{"formula": "La3CuZn3", "sg": "Imm2", "xc": "r2SCAN meta-GGA", "colour CIELAB (L*)": 85, "colour CIELAB (a*)": -1, "colour CIELAB (b*)": 7, "colour CIELAB (C*)": 7}
{"formula": "orthorhombic RuW3V4", "sg": "Pmmm, no. 47", "xc": "r2SCAN meta-GGA", "colour CIELAB (L*)": 82, "colour CIELAB (a*)": 1, "colour CIELAB (b*)": 4, "colour CIELAB (C*)": 4}
{"formula": "Ti4SnC2Bi", "sg": "P-6m2", "xc": "r2SCAN meta-GGA", "colour CIELAB (L*)": 75, "colour CIELAB (a*)": 1, "colour CIELAB (b*)": 5, "colour CIELAB (C*)": 5}
{"formula": "cubic GaFeMnTa", "sg": "F-43m, no. 216", "xc": "r2SCAN meta-GGA", "colour CIELAB (L*)": 75, "colour CIELAB (a*)": 2, "colour CIELAB (b*)": -2, "colour CIELAB (C*)": 2}
{"formula": "tetragonal Sc4BiTe3", "sg": "I4/mmm, no. 139", "xc": "r2SCAN+rVV10", "colour CIELAB (L*)": 60, "colour CIELAB (a*)": 1, "colour CIELAB (b*)": -7, "colour CIELAB (C*)": 7}
{"formula": "hexagonal Pd6LaAs4", "sg": "P-6m2, no. 187", "xc": "r2SCAN meta-GGA", "colour CIELAB (L*)": 72, "colour CIELAB (a*)": 5, "colour CIELAB (b*)": 1, "colour CIELAB (C*)": 5}
{"formula": "orthorhombic SnAgTeSe4", "sg": "Imma, no. 74", "xc": "r2SCAN+rVV10", "colour CIELAB (L*)": 73, "colour CIELAB (a*)": 0.00, "colour CIELAB (b*)": -4, "colour CIELAB (C*)": 4}
{"formula": "monoclinic Nb4TiZr", "sg": "P2/m, no. 10", "xc": "r2SCAN meta-GGA", "colour CIELAB (L*)": 81, "colour CIELAB (a*)": 3, "colour CIELAB (b*)": 4, "colour CIELAB (C*)": 5}
{"formula": "tetragonal Zn5Au4Ta", "sg": "P4/mmm, no. 123", "xc": "r2SCAN meta-GGA", "colour CIELAB (L*)": 83, "colour CIELAB (a*)": -1, "colour CIELAB (b*)": -1, "colour CIELAB (C*)": 1}
{"formula": "Ta2CrMn", "sg": "Fm-3m", "xc": "r2SCAN meta-GGA", "colour CIELAB (L*)": 79, "colour CIELAB (a*)": 1, "colour CIELAB (b*)": -3, "colour CIELAB (C*)": 3}
{"formula": "rock-salt mercury(II) selenide", "xc": "r2SCAN meta-GGA", "colour CIELAB (L*)": 73, "colour CIELAB (a*)": -2, "colour CIELAB (b*)": -8, "colour CIELAB (C*)": 8}
{"formula": "hexagonal Ga3In3CuGe2", "sg": "P-62m, no. 189", "xc": "r2SCAN meta-GGA", "colour CIELAB (L*)": 93, "colour CIELAB (a*)": -1, "colour CIELAB (b*)": 0.00, "colour CIELAB (C*)": 1}
{"formula": "orthorhombic CuNi3", "sg": "Imm2, no. 44", "xc": "r2SCAN meta-GGA", "colour CIELAB (L*)": 85, "colour CIELAB (a*)": 0.00, "colour CIELAB (b*)": 5, "colour CIELAB (C*)": 5}
{"formula": "hexagonal Mg6Sr2Ge3", "sg": "P-62m, no. 189", "xc": "r2SCAN meta-GGA", "colour CIELAB (L*)": 75, "colour CIELAB (a*)": -4, "colour CIELAB (b*)": -2, "colour CIELAB (C*)": 4}
{"formula": "rhombohedral Sc2SbTe", "sg": "R3m, no. 160", "xc": "r2SCAN+rVV10", "colour CIELAB (L*)": 70, "colour CIELAB (a*)": -4, "colour CIELAB (b*)": 3, "colour CIELAB (C*)": 5}
{"formula": "rhombohedral Zn8CuCa3", "sg": "R3m, no. 160", "xc": "r2SCAN meta-GGA", "colour CIELAB (L*)": 87, "colour CIELAB (a*)": -1, "colour CIELAB (b*)": -1, "colour CIELAB (C*)": 1}